Computed values

Q: What does G0W0@ωB97X-D3(BJ)//ωB97X-D3(BJ) give for gaseous TaF4(OtBu) (name: (tert-butoxo)tetrafluorotantalum) (remark: not checked against measurements)?
A: The IE of occupied level 1, numbered from the top with degenerate levels merged is 12.0 eV, the IE of occupied level 2, numbered from the top with degenerate levels merged is 13.6 eV, the IE of occupied level 3, numbered from the top with degenerate levels merged is 14.0 eV, the IE of occupied level 4, numbered from the top with degenerate levels merged is 14.1 eV, the IE of occupied level 5, numbered from the top with degenerate levels merged is 14.3 eV and the IE of occupied level 6, numbered from the top with degenerate levels merged is 14.6 eV.

Task: estimate the G0W0@ωB97X-D3(BJ)//ωB97X-D3(BJ) result for gaseous ZnMe(SiCl3) (name: methyl(trichlorosilyl)zinc).
Answer: IE of occupied level 1, numbered from the top with degenerate levels merged 9.7 eV

Q: What does G0W0@ωB97X-D3(BJ)//ωB97X-D3(BJ) give for gaseous CF3C≡CF (name: tetrafluoropropyne)?
A: The IE of occupied level 1, numbered from the top with degenerate levels merged is 12.1 eV, the IE of occupied level 2, numbered from the top with degenerate levels merged is 15.5 eV, the IE of occupied level 3, numbered from the top with degenerate levels merged is 15.6 eV, the IE of occupied level 4, numbered from the top with degenerate levels merged is 16.2 eV, the IE of occupied level 5, numbered from the top with degenerate levels merged is 17.2 eV and the IE of occupied level 6, numbered from the top with degenerate levels merged is 19.0 eV.

Task: estimate the G0W0@ωB97X-D3(BJ)//ωB97X-D3(BJ) result for gaseous SiH3(OCH2CF3) (name: (2,2,2-trifluoroethoxy)silane).
Answer: IE of occupied level 1, numbered from the top with degenerate levels merged 11.6 eV, IE of occupied level 2, numbered from the top with degenerate levels merged 12.3 eV, IE of occupied level 3, numbered from the top with degenerate levels merged 13.4 eV, IE of occupied level 4, numbered from the top with degenerate levels merged 15.2 eV, IE of occupied level 5, numbered from the top with degenerate levels merged 15.4 eV and IE of occupied level 6, numbered from the top with degenerate levels merged 15.7 eV